* CsPmO2 (P63/mmc): HSE06 (remark: 4f levels left out) calculated Eg 4.24 eV
* (230) ordered MgSn0.5Si0.5N2 surface (Pc, monoclinic): r2SCAN (remark: may be polar) surface energy σ 2.07 J/m^2
* TlLa2BiO7 (P4122, tetragonal): r2SCAN calculated density 7.94 g/cm3, energy above the lowest-energy combination of other phases 6 meV per atom, energy of cohesion 5.15 eV per atom
* Bi3NbO7 (C2221): HSE06 magnetization M 0.00 μ_B/atom
* (10-10) Mn3Ir surface (P63/mmc, hexagonal): r2SCAN surface energy σ 1.73 J/m^2
* Al2O3 (aluminum oxide) (Pm, monoclinic): r2SCAN calculated Eg 3.69 eV [lab value: Al2O3 (phase not stated): band gap 8.8 eV]
* Mn2Ga9 (P21/c, monoclinic): r2SCAN magnetization M 0.00 μ_B/atom
* Dy(IO3)3 (dysprosium iodate) (P21/c, monoclinic): r2SCAN single-particle level of the hole polaron measured from the VBM 2.10 eV, stabilisation energy of the self-trapped hole relative to the delocalised hole 0.72 eV